| Compound | Case | Functional | Remark | Result |
|---|---|---|---|---|
| amorphous oxide of In and Ga in the atomic ratio 1:5 | Ga atom (bonded to 4 O; 3.23 Å from the defect) at an O vacancy holding one H (charge -1; as H on metal; the missing O was bonded to 1 In and 2 Ga; nearest metals Ga at 1.4 Å, Ga at 1.6 Å, In at 2.4 Å, Ga at 2.9 Å and Ga at 3.4 Å) | HSE06 on r²SCAN geometries | such values missed their lab check; a learned potential made the glass; metals trap two of the electrons, and in HSE06 such forms are almost never as stable as charge +1 | gallium-71 quadrupolar coupling C_Q -14.7 MHz |
| amorphous mixed oxide of indium, gallium and zinc in the atomic proportions 1:4:1 | Ga atom (bonded to 4 O at 1.83 to 1.87 Å) (the 3rd highest in coupling of 3 such), defect-free, quenched sample 6 | HSE06 on r²SCAN geometries | such values missed their lab check; a learned potential made the glass | gallium-71 quadrupolar coupling C_Q -19.3 MHz |
| amorphous oxide of In and Ga in the atomic ratio 1:1 | Ga atom (with a share of the trapped electrons; neighbours O at 1.90, 1.92 and 1.94 Å; nearest metal In at 2.65 Å; 1.74 Å from the defect) at an O vacancy with one H 3.2 Å away (charge -1; as H on metal; the missing O was bonded to 1 In and 2 Ga; the metals nearest to the vacant site are In at 1.7 Å, Ga at 1.7 Å, Ga at 2.2 Å, Ga at 2.6 Å and Ga at 3.5 Å) | LAK on r²SCAN geometries | such values missed their lab check; a learned potential made the glass; metals trap two of the electrons, and in HSE06 such forms are almost never as stable as charge +1; includes a lasting rearrangement of the glass | gallium-71 quadrupolar coupling C_Q -26.5 MHz; asymmetry parameter η of the electric field gradient tensor 0.51 |
| amorphous mixed oxide of indium, gallium and zinc in the atomic proportions 1:1:2 | Ga atom (bonded to 4 O; 3.28 Å from the defect) at an O vacancy (charge +2; the missing O was bonded to 1 Ga and 2 Zn; nearest metals Zn at 2.4 Å, Zn at 2.5 Å, Ga at 3.0 Å, Zn at 3.1 Å and Ga at 3.3 Å) | HSE06 on r²SCAN geometries | such values missed their lab check; a learned potential made the glass | gallium-71 quadrupolar coupling C_Q 8.0 MHz |
| amorphous oxide of Ga and Zn in the atomic ratio 1:1 | Ga atom (bonded to 4 O; 3.14 Å from the defect) at interstitial H (charge -1; as H on metal; nearest metals Zn at 1.7 Å, Zn at 1.7 Å, Ga at 3.1 Å, Ga at 3.2 Å and Ga at 3.4 Å) | r2SCAN meta-GGA | such values missed their lab check; a learned potential made the glass; usually not the lowest form at this charge | gallium-71 quadrupolar coupling C_Q 18.8 MHz; asymmetry parameter η of the electric field gradient tensor 0.45 |
| amorphous mixed oxide of indium, gallium and zinc in the atomic proportions 1:1:4 | Ga atom (bonded to 5 O; to 4 O without the defect; 2.71 Å from the defect) at interstitial H (charge +1; as a hydroxyl; nearest metals Zn at 2.3 Å, Ga at 2.6 Å, Ga at 2.7 Å, In at 2.9 Å and Zn at 2.9 Å) | r2SCAN meta-GGA | such values missed their lab check; a learned potential made the glass | gallium-71 quadrupolar coupling C_Q 26.7 MHz; asymmetry parameter η of the electric field gradient tensor 0.43 |
| amorphous Ga-Zn oxide (Ga:Zn = 1:5) | Ga atom (bonded to 4 O; 3.38 Å from the defect) at an O vacancy holding two H (charge 0; as two H on metals; the missing O was bonded to 2 Ga and 1 Zn; nearest metals Ga at 1.8 Å, Zn at 2.0 Å, Ga at 2.8 Å, Zn at 3.2 Å and Zn at 3.3 Å) | LAK on r²SCAN geometries | such values missed their lab check; a learned potential made the glass; includes a lasting rearrangement of the glass | gallium-71 quadrupolar coupling C_Q 9.2 MHz |
| amorphous oxide of Ga and Zn in the atomic ratio 5:1 | Ga atom (neighbours O at 1.83, 1.84 and 1.93 Å; H at 1.55 Å; nearest metal Zn at 2.97 Å; 1.55 Å from the defect) at an O vacancy holding one H (charge -1; as H on metal; the missing O was bonded to 3 Ga; nearest metals Ga at 1.6 Å, Ga at 2.1 Å, Ga at 2.2 Å, Zn at 3.2 Å and Ga at 3.6 Å) | r2SCAN meta-GGA | such values missed their lab check; a learned potential made the glass; metals trap two of the electrons | gallium-71 quadrupolar coupling C_Q -21.5 MHz; asymmetry parameter η of the electric field gradient tensor 0.86 |
| non-crystalline Ga2O3 | Ga atom (bonded to 5 O; 2.81 Å from the defect) at interstitial H (charge -1; as a hydroxyl; nearest metals Ga at 2.4 Å, Ga at 2.5 Å, Ga at 2.7 Å, Ga at 2.7 Å and Ga at 2.8 Å) | r2SCAN meta-GGA | such values missed their lab check; a learned potential made the glass; metals trap two of the electrons | gallium-71 quadrupolar coupling C_Q 20.0 MHz; asymmetry parameter η of the electric field gradient tensor 0.34 |
| amorphous oxide of In and Ga in the atomic ratio 1:2 | Ga atom (bonded to 4 O; 3.67 Å from the defect) at an O vacancy (charge +2; the missing O was bonded to 1 In and 2 Ga; nearest metals In at 2.1 Å, Ga at 2.2 Å, Ga at 2.4 Å, Ga at 3.0 Å and Ga at 3.7 Å) | r2SCAN meta-GGA | such values missed their lab check; a learned potential made the glass; includes a lasting rearrangement of the glass | gallium-71 quadrupolar coupling C_Q -13.1 MHz; asymmetry parameter η of the electric field gradient tensor 0.63 |
| amorphous Ga-Zn oxide (Ga:Zn = 1:2) | Ga atom (bonded to 4 O; 3.87 Å from the defect) at an O vacancy (charge +2; the missing O was bonded to 1 Ga and 2 Zn; nearest metals Zn at 1.9 Å, Ga at 2.2 Å, Zn at 2.6 Å, Ga at 3.2 Å and Ga at 3.9 Å) | HSE06 on r²SCAN geometries | such values missed their lab check; a learned potential made the glass; includes a lasting rearrangement of the glass; the sign means little, as η is near 1 | gallium-71 quadrupolar coupling C_Q 18.9 MHz |
| amorphous mixed oxide of indium, gallium and zinc in the atomic proportions 2:3:1 | Ga atom (bonded to 4 O at 1.82 to 1.86 Å), defect-free, quenched sample 4 | r2SCAN meta-GGA | such values missed their lab check; a learned potential made the glass | gallium-71 quadrupolar coupling C_Q -4.5 MHz; asymmetry parameter η of the electric field gradient tensor 0.75 |
| amorphous oxide of Ga and Zn in the atomic ratio 2:1 | Ga atom (bonded to 4 O; 3.67 Å from the defect) at interstitial H (charge -1; as H on metal; nearest metals Ga at 1.6 Å, Ga at 2.7 Å, Zn at 2.8 Å, Zn at 3.0 Å and Ga at 3.0 Å) | HSE06 on r²SCAN geometries | such values missed their lab check; a learned potential made the glass; usually not the lowest form at this charge; includes a lasting rearrangement of the glass | gallium-71 quadrupolar coupling C_Q -16.2 MHz |
| amorphous In-Ga-Zn oxide (In:Ga:Zn = 1:2:1) | Ga atom (bonded to 4 O; 2.89 Å from the defect) at an O vacancy holding one H (charge +1; as H on metal; the missing O was bonded to 1 In and 2 Ga; nearest metals Ga at 1.7 Å, In at 2.7 Å, Ga at 2.9 Å, Ga at 3.0 Å and Zn at 3.1 Å) | LAK on r²SCAN geometries | such values missed their lab check; a learned potential made the glass | gallium-71 quadrupolar coupling C_Q 35.9 MHz |
| amorphous mixed oxide of indium, gallium and zinc in the atomic proportions 2:1:2 | Ga atom (bonded to 4 O; 2.74 Å from the defect) at interstitial H (charge -1; as H on metal; nearest metals In at 1.8 Å, Zn at 1.9 Å, Ga at 2.7 Å, Zn at 2.8 Å and In at 3.6 Å) | r2SCAN meta-GGA | such values missed their lab check; a learned potential made the glass; usually not the lowest form at this charge; includes a lasting rearrangement of the glass | gallium-71 quadrupolar coupling C_Q 23.0 MHz; asymmetry parameter η of the electric field gradient tensor 0.32 |
| amorphous In-Ga-Zn oxide (In:Ga:Zn = 4:2:3) | Ga atom (bonded to 4 O and 1 H; to 4 O without the defect; 1.76 Å from the defect) at an O vacancy with one H 3.7 Å away (charge -1; as H on metal; the missing O was bonded to 1 In, 1 Ga and 2 Zn; the metals nearest to the vacant site are Zn at 1.6 Å, In at 2.0 Å, In at 2.2 Å, Zn at 2.3 Å and Ga at 3.0 Å) | HSE06 on r²SCAN geometries | such values missed their lab check; a learned potential made the glass; it may ionize in a larger cell; metals trap two of the electrons, and in HSE06 such forms are almost never as stable as charge +1 | gallium-71 quadrupolar coupling C_Q 10.0 MHz |
| amorphous mixed oxide of indium, gallium and zinc in the atomic proportions 1:3:6 | Ga atom (bonded to 4 O; 3.77 Å from the defect) at an O vacancy (charge +2; the missing O was bonded to 1 Ga and 3 Zn; nearest metals Ga at 2.0 Å, Zn at 2.1 Å, Zn at 2.7 Å, Zn at 2.8 Å and Ga at 3.4 Å) | r2SCAN meta-GGA | such values missed their lab check; a learned potential made the glass; the sign means little, as η is near 1 | gallium-71 quadrupolar coupling C_Q -12.8 MHz; asymmetry parameter η of the electric field gradient tensor 0.99 |
| amorphous mixed oxide of indium, gallium and zinc in the atomic proportions 3:1:1 | Ga atom (bonded to 5 O at 1.84 to 2.02 Å), defect-free, quenched sample 8 | r2SCAN meta-GGA | such values missed their lab check; a learned potential made the glass | gallium-71 quadrupolar coupling C_Q 12.8 MHz; asymmetry parameter η of the electric field gradient tensor 0.74 |
| amorphous oxide of In and Ga in the atomic ratio 3:1 | Ga atom (bonded to 4 O; 2.67 Å from the defect) at interstitial H (charge -1; as H on metal; nearest metals In at 1.9 Å, In at 2.0 Å, Ga at 2.7 Å, In at 3.2 Å and In at 3.2 Å) | r2SCAN meta-GGA | such values missed their lab check; a learned potential made the glass; usually not the lowest form at this charge; includes a lasting rearrangement of the glass | gallium-71 quadrupolar coupling C_Q 18.7 MHz; asymmetry parameter η of the electric field gradient tensor 0.48 |
| amorphous mixed oxide of indium, gallium and zinc in the atomic proportions 2:1:3 | Ga atom (bonded to 4 O; 3.69 Å from the defect) at an O vacancy (charge +2; the missing O was bonded to 2 In and 2 Zn; nearest metals Zn at 2.1 Å, In at 2.3 Å, In at 2.3 Å, Zn at 2.4 Å and Zn at 3.5 Å) | LAK on r²SCAN geometries | such values missed their lab check; a learned potential made the glass; the sign means little, as η is near 1 | gallium-71 quadrupolar coupling C_Q 11.4 MHz |
| amorphous InGaZnO4 | Ga atom (bonded to 4 O; 3.67 Å from the defect) at an O vacancy with one H 2.2 Å away (charge -1; as H on metal; the missing O was bonded to 1 In, 1 Ga and 1 Zn; the metals nearest to the vacant site are In at 1.6 Å, Ga at 1.7 Å, Zn at 2.5 Å, Zn at 2.7 Å and Ga at 3.7 Å) | HSE06 on r²SCAN geometries | such values missed their lab check; a learned potential made the glass; metals trap two of the electrons, and in HSE06 such forms are almost never as stable as charge +1 | gallium-71 quadrupolar coupling C_Q -13.7 MHz |
| amorphous In-Ga-Zn oxide (In:Ga:Zn = 3:2:1) | Ga atom (bonded to 4 O; to 5 O without the defect; 3.68 Å from the defect) at an O vacancy (charge 0; the missing O was bonded to 1 In, 1 Ga and 1 Zn; nearest metals Zn at 1.6 Å, Ga at 1.6 Å, In at 2.2 Å, Ga at 3.2 Å and Ga at 3.7 Å) | HSE06 on r²SCAN geometries | such values missed their lab check; a learned potential made the glass; the sign means little, as η is near 1 | gallium-71 quadrupolar coupling C_Q 23.7 MHz |
| amorphous In-Ga oxide (In:Ga = 2:1) | Ga atom (neighbours O at 1.80, 1.88 and 1.90 Å; H at 1.73 Å; nearest metal In at 3.21 Å; 1.73 Å from the defect) at an O vacancy holding one H (charge +1; as H on metal; the missing O was bonded to 2 In and 1 Ga; nearest metals Ga at 1.9 Å, In at 2.1 Å, In at 2.2 Å, In at 3.4 Å and In at 3.6 Å) | r2SCAN meta-GGA | such values missed their lab check; a learned potential made the glass | gallium-71 quadrupolar coupling C_Q -22.4 MHz; asymmetry parameter η of the electric field gradient tensor 0.72 |
| amorphous mixed oxide of indium, gallium and zinc in the atomic proportions 1:3:2 | Ga atom (bonded to 4 O; 1.90 Å from the defect) at an O vacancy (charge +2; the missing O was bonded to 2 Ga and 1 Zn; nearest metals Ga at 1.9 Å, Zn at 2.6 Å, Ga at 2.6 Å, Ga at 3.3 Å and Zn at 3.4 Å) | LAK on r²SCAN geometries | such values missed their lab check; a learned potential made the glass | gallium-71 quadrupolar coupling C_Q 17.5 MHz |